When O2/O-terminated TiN(111), O filling the next N layer, one in three O bearing H (intact molecule, surface coverage 1.08 nm^-2) is calculated with RPBE (remark: an idealized termination; at best metastable, as a reacted form is lower in r2SCAN+rVV10; a bond of the surface opens), the shortest interfacial O-Ti bond, adsorbate O to substrate Ti is 1.83 Å.